Computed values

We ran RPBE on an isolated Au adatom at the A step of stepped Ag(111) (square microfacet) (remark: the same calculation in r2SCAN+rVV10 missed its lab check on barriers) and found that its hopping barrier on the upper terrace is 0.077 eV, its hopping barrier along the step's foot is 0.275 eV, its barrier for descending the step by a hop, from its upper edge is 0.292 eV, its Ehrlich-Schwoebel barrier by a hop (descent saddle less terrace saddle) is 0.141 eV, its barrier for descending the step by exchange, from its upper edge is 0.248 eV and its Ehrlich-Schwoebel barrier by exchange (descent saddle less terrace saddle) is 0.097 eV. When a Bi atom occupying an Al lattice site in rhombohedral LaAlO3 (spin-polarized, total moment 1 μB at charge state +1 and 0 μB at charge state 0) is calculated with DFT-r2SCAN (remark: one charge is never the lowest (negative U); this method missed its lab check), the transition level above valence band (+1/0) is 2.16 eV and the transition level below conduction band (+1/0) is 2.23 eV. We ran DFT (LDA) on polar o-HfO₂ with 6.25% of the cations replaced by Sc and 1.56% of the O sites left vacant as compensation (clamped to the polar phase's (001) plane at +2% biaxial strain, in its own lowest orientation, one quasi-random Hf30Sc2O63 cell) (remark: not checked against measurements) and found that its calculated band gap (counting any defect levels) is 3.52 eV. We ran r2SCAN+rVV10 on the ligand transfer F* + Hacac → acac* + HF, which hands acac to a top Al atom (originally bonded to 5 F) on α-AlF₃ (112̄0) surface (1.39 nm² cell) (remark: the product has a lower form) and found that its length of the new O-Al bond in the product is 1.71 Å. When the gas-phase protolysis Ta((CH3)3CN)(N(CH3)2)3 + N2H4 → Ta((CH3)3CN)(N(CH3)2)2(NH2NH) + HN(CH3)2 is calculated with PW6B95-D3(BJ)//ωB97X-D3(BJ) (remark: the same calculation in ωB97M-V missed its lab check on transition metals' reaction enthalpies), the reaction enthalpy at 298 K is -23.4 kJ/mol. When the band of the torsion of CH3 bonded to N (mixed with the skeletal bend at Si bonded to two C, N and O; rock of CH3 bonded to Si; the highest in wavenumber of 3 such; one mode per cell) at the reacting site after the step SiMe2(NMe2)2 → SiMe2(NMe2)* + NMe2* on (1̄11)-oriented monoclinic HfO₂ with a bare surface (1.3 nm² cell) is calculated with rev-vdW-DF2 (remark: not checked against measurements; the product may have lower forms), the infrared intensity (per cell, field normal to the surface) is 0.0 km/mol. When Hf on Al's site next to N on O's site in theta-Al2O3 (C2/m) (charge -1, spin 1/2, on the Al site with 6 O at a mean 1.93 Å and the O site with 4 Al at a mean 1.93 Å, about Cs symmetry, nucleus: Al with 4 O at 1.75 to 1.80 Å, 2.98 Å from the atom with the most spin, mean of 2 alike) is calculated with r2SCAN on HSE06 geometries (remark: the isotropic part lacks core polarization), the isotropic ²⁷Al hyperfine coupling a is 35.8 MHz and the axial ²⁷Al hyperfine coupling b (A∥ = a + 2b) is 7.75 MHz. When an O atom (bonded to 1 In and 2 Ga; 2.99 Å from the defect) at interstitial H (charge -1; as a hydroxyl; nearest metals Ga at 2.5 Å, In at 2.7 Å, In at 2.9 Å, In at 2.9 Å and In at 3.0 Å) in amorphous indium gallium zinc oxide with an atomic ratio of In:Ga:Zn = 3:2:1 is calculated with LAK on r2SCAN geometries (remark: such values missed their lab check; a learned potential made the glass; it may ionize in a larger cell; metals trap two of the electrons, and in HSE06 such forms are almost never as stable as charge +1; includes a lasting rearrangement of the glass), the quadrupole coupling C_Q of ¹⁷O is 3.68 MHz. When vacancy-mediated migration of Ga in tantalum disilicide (TaSi₂) (P6₂22) (on Si's site, paired with a vacancy of Si) is calculated with optB86b-vdW on r2SCAN geometries (remark: the same calculation in r2SCAN missed its lab check), the activation energy of diffusion at a fixed vacancy concentration is 0.73 eV. We ran DFT-r2SCAN on As_N–As_N in gallium nitride (GaN) (net spin 0 μB at charge +2 and 1 μB at charge +1) (remark: this method missed its lab check) and found that its transition level above valence band (+2/+1) is 0.53 eV and its transition level below conduction band (+2/+1) is 1.83 eV. We ran DFT-HSE06 on S on O's site in monoclinic ZrO2 (P21/c) (charge +3, spin 1/2, on the O site with 3 Zr at a mean 2.09 Å, about C1 symmetry, nucleus: S with 1 O at 1.64 Å and 4 Zr at 2.52 to 3.09 Å, part of the defect and with the most spin) (remark: this charge is never the stable one; the isotropic part lacks core polarization) and found that its principal ³³S hyperfine value (smallest in size) is 34.5 MHz, its principal ³³S hyperfine value (middle in size) is 39.1 MHz and its principal ³³S hyperfine value (largest in size) is 218 MHz. When Pt diffusion along the [12̄10] symmetric tilt boundary with a (101̄2) boundary plane in hcp Ru is calculated with RPBE (remark: the same calculation in r2SCAN missed its lab check), the migration barrier of the pair of substitutional Pt and a vacancy on Ru sites (along [1-210]) is 2.42 eV and the migration barrier of the pair of substitutional Pt and a vacancy on Ru sites (along [10-1-1]) is 2.68 eV. We ran DFT-HSE06 on a C dangling bond (backed by three Si) near the interface of Al2O3 on 4H-SiC(0001) (0.9 Å into the 4H-SiC from interface 2, the C face, (000-1), of 4H-SiC against Al2O3, total charge 0, reaction: C-H + H′2 → C-H′ + HH′) (remark: one path at one site in one model; more than one step, with one saddle converged; this method missed its lab check) and found that its energy of the transition state relative to the neutral passivated site alone and H2 in the gas is 2.04 eV. We ran transition-state theory on HSE06-D3(BJ)//r2SCAN+rVV10 on the reaction O-H* + O-PCl2* → (O)2PCl* + HCl (later ligand exchange; following O-H* + PCl3 → O-PCl2* + HCl; the grafted P is bonded to one O of the surface) on amorphous SiO2 with 4.1 OH per nm² (1.45 nm² cell) (remark: r2SCAN+rVV10 missed its lab check on barriers; one patch of a glass that a learned potential made) and found that its log10 of the rate constant of crossing the barrier in s⁻¹ (100 °C) is -5.6, its log10 of the rate constant of crossing the barrier in s⁻¹ (200 °C) is -1.9, its log10 of the rate constant of crossing the barrier in s⁻¹ (300 °C) is 0.6 and its log10 of the rate constant of crossing the barrier in s⁻¹ (400 °C) is 2.3. We ran DFT-r2SCAN on interstitial Ta in Pd2Si (P-62m) (remark: not checked against measurements) and found that its solution energy (against bulk Ta) is 1.41 eV. We ran HSE06 on r2SCAN geometries on an O atom (bonded to 1 In and 3 Zn; 3.10 Å from the defect) at two interstitial H from a split H2 (charge 0; as one H on metal and a hydroxyl; the metals nearest to either H are Zn at 1.6 Å, Zn at 1.7 Å, Zn at 2.5 Å, Zn at 2.5 Å and In at 2.7 Å) in amorphous InZnO_x (In/Zn = 1/3) (remark: such values missed their lab check; a learned potential made the glass; includes a lasting rearrangement of the glass) and found that its quadrupole coupling C_Q of ¹⁷O is -2.67 MHz. When an In atom (bonded to 5 O; 2.98 Å from the defect) at interstitial H (charge +1; as a hydroxyl; nearest metals Ga at 2.2 Å, In at 2.6 Å, In at 3.0 Å, Ga at 3.1 Å and In at 3.2 Å) in amorphous InGaO_x (In/Ga = 3/1) is calculated with DFT-r2SCAN (remark: such values missed their lab check, which had only other elements; a learned potential made the glass), the quadrupole coupling C_Q of ¹¹⁵In is 191 MHz and the field-gradient asymmetry η is 0.35. We ran ωB97M-V/SMD//B3LYP-D4 on the third transition state in the aqueous cleavage of the W-O bond of WO2(OH)-OWO2OH (a cluster model of WO3) by HF2⁻ (1 further explicit water, etchant at 1 mol/L, a path on which the metal first binds the new group; at this point: W-O breaks) and found that its W-O Wiberg bond order (bond to the leaving group) is 0.03, its intrinsic atomic orbital charge on the central W is 2.17 e and its intrinsic atomic orbital charge on the leaving O is -0.75 e. When a 3-atom Mn cluster on clean TiSi₂(001) in the C54 structure (lowest form found, unreacted with the surface) is calculated with DFT-PBEsol (remark: the same calculation in r2SCAN+rVV10 missed its lab check; rests on an intact structure that is metastable against reacting with the surface; the thin slab distorts; the surface is metastable, as it has a lower form), the binding energy per atom against isolated adatoms (positive if bound) is 0.62 eV, the energy to detach one atom as an isolated adatom is 1.01 eV and the binding energy per atom against free atoms (positive if bound) is 3.70 eV. When an O atom (bonded to 2 Ga and 1 Zn; 2.69 Å from the defect) at an O vacancy holding one H (charge +1; as H on metal; the missing O was bonded to 2 Ga and 2 Zn; nearest metals Zn at 1.7 Å, Ga at 1.9 Å, Ga at 2.3 Å, Zn at 2.4 Å and Ga at 3.4 Å) in amorphous indium gallium zinc oxide with an atomic ratio of In:Ga:Zn = 1:3:2 is calculated with HSE06 on r2SCAN geometries (remark: such values missed their lab check; a learned potential made the glass), the quadrupole coupling C_Q of ¹⁷O is 4.46 MHz. When an O atom (bonded to 2 Si at 1.61 to 1.65 Å with an angle of 138°; 4.7 Å from the defect's centre; 1.0 Å into the amorphous SiO2 from the Si0.75Ge0.25/SiO2 interface at the channel's upper face) at an O vacancy with added 2 F (charge 0; 0.2 Å into the Si0.75Ge0.25 from the Si0.75Ge0.25/SiO2 interface at the channel's upper face) in a stack of HfO2/SiO2 on Si0.75Ge0.25(001) strained to Si is calculated with DFT-HSE06 (remark: one small model of the interface; the alloy is an ordered stand-in), the intrinsic-atomic-orbital (IAO) charge of O (ground state) is -0.91 e. We ran HSE06 (relaxed in HSE06) + transition-state theory with r2SCAN prefactors on interstitial H in amorphous In-Ga-Sn-O with an In:Ga:Sn atomic ratio of 4:1:1 (remark: a learned potential made the glass; the activation energy is too high, to judge by measurements on In-Ga-Zn oxides) and found that its standard deviation over samples of the activation energy of the defect's diffusivity (charge +1, 100 to 400 °C) is 0.16 eV. We ran r2SCAN+rVV10 on wurtzite Al0.75Sc0.25N with Zr on 6.25% of the cation sites and compensating vacancies on 2.08% of the cation sites ((0001) film at -3% biaxial strain, one quasi-random Al32Sc12Zr3N48 cell, uniform polarization reversal through the layered hexagonal structure) and found that its mean travel of the anions relative to the cations is 1.152 Å and its effective charge of an anion over its travel is -2.92 e. We ran DFT-HSE06 on V_As in aluminum arsenide (AlAs) (net spin 0 μB at charge +1 and 1 μB at charge 0) (remark: one charge is never the lowest (negative U); the carrier changes its orbital on the way; such barriers missed their lab check, and real ones can be far lower) and found that its Marcus capture barrier (electron capture at charge +1) is 0.01 eV and its Marcus capture barrier (hole capture at charge 0) is 0.31 eV.